* Zn(C2H5)Cl(a) → Zn(C2H5)(a) + Cl(a) on the Co(0001) facet: harmonic transition-state theory on RPBE//rev-vdW-DF2 (remark: no saddle, as the path falls straight to the products; a reactant or product has no intact minimum) log10 of the site-normalized backward rate constant in s⁻¹ at unit coverages, 300 °C 7.3
* gaseous RuClBr3⁺, doublet, cation of: tribromochlororuthenium: ωB97X-D3(BJ) ZPE 0.118 eV, harmonic frequency of the softest vibrational mode 48 cm⁻¹, highest vibrational frequency in the harmonic approximation 488 cm⁻¹
* Cr-substituted polar orthorhombic HfO2 with Cr on 18.8% of cation sites and 4.69% of the O sites vacant to compensate it, cell and ions relaxed to zero stress, single Hf26Cr6O61 SQS cell: DFT (PBEsol) (remark: not checked against measurements) direction-averaged optical permittivity 5.47
* amorphous InGaZnO4 (cooled at 270 K/ps), In atom (neighbours O at 2.06, 2.10, 2.15, 2.19 and 2.21 Å; nearest metal Ga at 2.99 Å; 2.48 Å from the defect) at an O vacancy (charge +1; the missing O was bonded to 1 In, 1 Ga and 1 Zn; nearest metals Zn at 1.7 Å, Ga at 2.1 Å, In at 2.5 Å, Ga at 3.2 Å and Ga at 3.5 Å): r2SCAN meta-GGA (remark: not checked against measurements; a learned potential made the glass; this method's Ga and In couplings were 30 to 70% too small in two measured radicals; the isotropic part lacks core polarization; this form is never the stable one in HSE06) isotropic hyperfine parameter a for In-115 75.0 MHz, ¹¹⁵In hyperfine coupling tensor principal component (smallest in magnitude) 63.0 MHz, intermediate-magnitude principal value of the ¹¹⁵In hyperfine tensor 64.0 MHz, ¹¹⁵In A-tensor principal value (largest by absolute value) 97.0 MHz
* amorphous SiO2 with 4.1 OH per nm², reaction OH* + HexSH → C6H13S* + H2O (HexSH = hexanethiol), 1.45 nm² cell, gas at 10 Pa: transition-state theory on rev-vdW-DF2//r2SCAN+rVV10 (remark: this method missed its lab check on sticking probabilities; one patch of a glass that a learned potential made; the slab has a lower form) Arrhenius parameter E_a for the rate constant from the adsorbed state at 250 °C 1.48 eV, log k (base 10, k in s⁻¹) for the surface reaction from the adsorbed state at 250 °C -2.0, decadic logarithm of the reverse reaction rate constant, k in s⁻¹, at 250 °C 5.9, log10 of the reaction probability at 250 °C -11.5
* cleavage of the CoCl2–H2O bond in gas-phase CoCl2(OH2): B2GP-PLYP-D3(BJ)//ωB97X-D3(BJ) (remark: not checked against measurements) bond dissociation energy at 0 K 0.71 eV
* reaction Al(CH3)3* → Al(CH3)2* + CH3* on Al-terminated θ-CuAl2(001) precovered with 15.7 Al per nm², cell cross-section 1.46 nm^2: optB88-vdW//rev-vdW-DF2 (remark: this method puts whole depositions too far uphill; the surface itself rearranges; an adsorbed state may be short-lived) reaction energy at infinite separation of the adsorbed species -0.34 eV
* zinc-blende SiGe (F-43m), interstitial vanadium (V, which isn't a vacancy), an ordered alloy, in its lowest form at each charge: HSE06 hybrid DFT (remark: the spin is unsure; not checked against measurements) lowest principal value of the force dipole tensor at defect charge q = 0 (positive when it dilates the crystal) 1.2 eV, intermediate eigenvalue of the elastic dipole tensor in charge state 0 (positive for lattice expansion) 1.2 eV, elastic dipole tensor, max. principal value (q = 0, > 0 for expansion) 3.3 eV
* β-Si3N4(0001) with 6.0 NH2 and 6.0 NH per nm², surface N atom (bonded to 2 H and Si, and to O of the adsorbate; level with the adsorbate-free surface's top heavy atom) beside adsorbed atomic O, coverage 0.67 per nm²: r2SCAN ΔSCF on r2SCAN+rVV10 geometries (remark: its lab check passed, but had no case like this; at best metastable, as a reacted form is lower) N 1s binding energy (referenced to the vacuum level of the adsorbate-free surface, calibrated to one measured line) 405.57 eV, N 1s CLS relative to the substrate component 5.15 eV, N 1s XPS shift due to initial-state effects, measured from the substrate's own peak 4.27 eV, final-state contribution to the N 1s core-level shift relative to the substrate peak 0.88 eV
* one Cu atom on substrate-free monolayer 1H-MoTe2 with an isolated O_Te point defect in the top Te sublayer, saddle-point geometry for through-sheet diffusion: r2SCAN+rVV10 deformation energy of the sheet 1.93 eV
* amorphous In-Ga-Zn oxide (In:Ga:Zn = 2:2:1), O atom (bonded to 2 In and 1 Ga at 1.79 to 2.07 Å), defect-free, quenched sample 1: LAK on r2SCAN geometries (remark: such values missed their lab check; a learned potential made the glass) ¹⁷O quadrupole coupling constant (C_Q) 4.99 MHz
* amorphous In2O3, O atom (of a hydroxyl; neighbours In at 2.09 Å (which has 5 O), In at 2.40 Å (4 O), In at 2.49 Å (6 O); H at 0.982 Å; 0.98 Å from the defect) at interstitial H (charge -1; as a hydroxyl; nearest metals In at 2.7 Å, In at 2.8 Å, In at 2.9 Å, In at 3.0 Å and In at 3.1 Å): LAK ΔSCF on r2SCAN geometries (remark: a learned potential made the glass; it may ionize in a larger cell; metals trap two of the electrons, and in HSE06 such forms are almost never as stable as charge +1; without the cell's charged background, about 0.2 eV higher per unit of positive charge) E_B(O 1s) − ⟨E_B(O 1s, defect-free film)⟩ 1.01 eV
* O-precovered Ru(0001) (0.25 ML, hcp sites, 2×2), surface Ru atom (bonded to 9 Ru, and to F of the adsorbate; 1.2 Å below the adsorbate-free surface's top heavy atom) beside reacted hexafluorobutadiene (split into F (on Ru) and C4F5 (on O and Ru)), adsorbate coverage of 0.99 per nm²: r2SCAN+rVV10 (remark: other products may be lower) smallest bond length d(Ru–Ru) 2.56 angstrom, maximum Ru–Ru bond length 2.73 angstrom, r(Ru_surf–F_ads) 2.26 angstrom
* antipolar ZrO2 (orthorhombic, Pbca, No. 61) with cation-site occupancies of 12.5% La and 6.25% Ge and a compensating O-site vacancy fraction of 3.12%, cell and ions relaxed to zero stress, single Zr26La4Ge2O62 SQS cell: r2SCAN+rVV10 (remark: not checked against measurements; the polar phase is strongly distorted; a more distorted form of the stress-free polar phase is lower; the antipolar phase is strongly distorted) ΔE relative to the polar Pca2_1 phase -5.8 meV per formula unit
* OH adsorbed on the clean NiSi(010) surface, indexed in the Pnma setting with b shortest, molecular adsorption, coverage 0.89 nm⁻²: rev-vdW-DF2 (remark: not checked against measurements; may include a relaxation of the slab itself; the thin slab distorts; the surface is metastable, as it has a lower form) E_ads (negative for stable adsorption) -4.39 eV
* H in place of one Al atom 1.1 Å below the Al-terminated Al3Ta(110) surface, H sits at the side of the vacancy, whose formation is included: RPBE on rescaled rev-vdW-DF2 geometries (remark: the same calculation in rev-vdW-DF2 missed its lab check on pure metals) substitution energy (H taken from gaseous ½ H2, Al returned to solid Al) 1.86 eV, impurity segregation energy, E(this site) − E(same site type 4.0 Å deep) 0.01 eV
* Al(C2H5)Br2 adsorbed on Al/Sc-terminated Al3Sc(111): rev-vdW-DF2 (remark: some starts fell apart, so it may be short-lived) ΔZPE_ads -0.01 eV, q_ads (Bader) -0.85 e, adsorption-induced work function shift Δφ for a surface area of 1.16 nm² per adsorbate 0.04 eV, highest adsorbate normal-mode frequency (harmonic approximation) 2983 cm⁻¹
* adsorbate-free α-Al2O3(0001), ordered monolayer of the carboxylic acid C12H24O2 (R-COOH → RCOO* + H*, R = undecyl, H* on a surface anion), coverage 2.56 molecules nm⁻², 1 per surface cell: BEEF-vdW on rev-vdW-DF2 geometries (remark: this kind of calculation missed its lab check; such changes were mostly too negative) vacuum level shift ΔE_vac on coating, excluding band bending -0.37 eV
* slab of Si(110) whose top-layer atoms are each capped with one H, etch step (*Si)SiF3 + HF(g) + H2O(g) → *SiH + H2O(g) + SiF4(g) (HF breaking the last Si-Si back bond, with H2O as the proton's relay; once the site has reacted with 2 HF), supercell cross-section 1.25 nm²: r2SCAN+rVV10 (remark: its k-points omit Γ, so the gap may be too wide) energy of the highest occupied state of the initial slab, referenced to vacuum -5.54 eV, position of the slab's lowest empty level prior to reaction, with the vacuum level set to zero -3.48 eV
* gas-phase reaction RhCl(PF3)2 → RhCl(PF3) + PF3: r2SCAN-D4//PBE0-D3(BJ) (remark: not checked against measurements; spin-orbit coupling is treated only roughly; a ground state's spin is unsure) molar reaction enthalpy at 298 K 224.9 kJ/mol
* the first transition state in the aqueous cleavage of the Si-N bond of SiF2-NH in the ring SiF2NH(SiH2NH)2 (a cluster model of silicon nitride) by HF with H3O⁺, 3 further explicit waters, etchant at 1 mol/L, its parts already together, associative path; at this point: Si-F forms and H transfer: ωB97M-V/SMD//B3LYP-D4 Si-N WBO (bond to leaving group) 0.79, IAO net charge q(Si) of the central atom 1.98 e, IAO atomic charge on the departing N atom -1.21 e, Wiberg bond index of the forming Si–F bond 0.04
* the reaction SiHCl* → SiCl* + H* on Si-terminated PtSi(011) (axes b < a < c): rev-vdW-DF2 transition-state Si–H bond length for the bond being broken 1.96 angstrom, modulus of the imaginary harmonic frequency of the transition structure on a rigid slab 570 cm⁻¹, net Bader charge of the adsorbate at the transition state -0.14 e, ΔE_ZPE‡ for the forward reaction -0.08 eV
* cubic iridium (Fm-3m), I interstitial defect (I_i), lowest-energy site, I coordinated by 6 Ir, relative to gas-phase I2: PBEsol on rescaled r2SCAN geometries (remark: not checked against measurements; the small cell strains the interstitial, raising its energy) heat of solution without zero-point correction 12.63 eV, solution energy E_sol with r²SCAN ZPE 12.67 eV
* gas-phase ligand-exchange reaction MoO2I2 + Zn(C2H5)2 → MoO2(C2H5)I + Zn(C2H5)I: ωB97X-D3(BJ) ΔS‡ (298 K, 1 bar, singlet path, vs. separated reactants) -194.2 J/(mol K), change in zero-point energy on going from the free reactants to the singlet transition state 2.8 kJ/mol